Calculated properties

SnGe$_6$C (Pm, #6); DFT-PBE; formation energy: 0.4 eV/atom
Nb$_3$Mo$_3$Co$_7$ (R3m, #160); MACE-MPA-0 (machine-learned potential); formation energy: -0.1 eV/atom
Na$_2$Ga (I4/mcm, #140); DFT-r2SCAN; formation energy: -0.1 eV/atom
HgSO4 (Pmn21); DFT-PBEsol; formation energy: -1.1 eV/atom; vs experiment: formation enthalpy -707.5 kJ/mol (298 K)
AuBiF$_4$ (Cmmm, #65); PBE+D3(BJ); formation energy: -1.5 eV/atom
CoPt$_3$Ge$_2$Si$_2$ (P4mm, #99); DFT-PBE (remark: doubtful: it includes the strain energy of another functional's geometry); formation energy: -0.4 eV/atom
Sr$_2$ScNbO$_6$ (I4/mmm, #139); SevenNet-l3i5+D3(BJ) (machine-learned potential); formation energy: -3.1 eV/atom
CsLiMoO4 (F-43m); DFT-PBE; formation energy: -2.2 eV/atom
PbSe (lead monoselenide) (Cmcm, #63); PET-MAD-S 1.6 (machine-learned potential) (remark: doubtful: it includes the strain energy of another functional's geometry); formation energy: -0.6 eV/atom; vs experiment: PbSe (cubic, Fm-3m): formation enthalpy -103 kJ/mol
Rb$_2$AuInI$_6$ (P4/mmm, #123); DFT-PBE; formation energy: -0.9 eV/atom
Co$_2$PAs (P$\bar{6}$m2, #187); PET-OMat-S (machine-learned potential); formation energy: -0.4 eV/atom
Ca$_3$WO$_6$ (tricalcium tungstate) (R$\bar{3}$, #148); rSCAN (remark: doubtful: it includes the strain energy of another functional's geometry); formation energy: -3.1 eV/atom; vs experiment: Ca3WO6 (P21/c): formation enthalpy -2933 kJ/mol (298 K)